Calculated properties

CCH2CH2CCCHCHC* dissociation into CCH2CH2C* and CCHCHC* on O-precovered Ir(111) (5.8 O/nm²) (surface cell area 1.03 nm²) was studied in r2SCAN+rVV10//rev-vdW-DF2 (remark: not checked against measurements; the layer rearranges into a higher form than its reference, and a lower one may exist), where its ΔE_rxn (species adsorbed separately) equals -0.27 eV.
loss of a C atom from CCC* to the Mo(111) surface, leaving C2* + C* was studied in r2SCAN+rVV10//rev-vdW-DF2 (remark: not checked against measurements), where its ΔE_rxn (species adsorbed separately) equals -1.14 eV.
Within r2SCAN+rVV10//rev-vdW-DF2, the surface reaction Ru(CH3)* + O* ⟶ Ru(CH2)* + OH* on the Ru(0001) slab (remark: this method puts whole depositions too far uphill) is found to have a ΔE_rxn (species adsorbed separately) of 0.65 eV.
Within optB88-vdW//r2SCAN+rVV10, the reaction [C2H3O2]* + MoF6 → F* + [C2H3O2]MoF5 at a full inhibitor layer of acetic acid (bound by AcOH + OH* → C2H3O2* + H2O; 3.4 per nm²), less one molecule per cell, on amorphous SiO2 with 4.1 OH per nm² (1.45 nm² cell) (remark: not checked against measurements; one patch of a glass that a learned potential made; the slab has a lower form) is found to have a ΔE_r for forming the adsorbed products from the non-interacting reactants of -1.09 eV and a net reaction energy with reactants and products at infinite separation of 0.05 eV.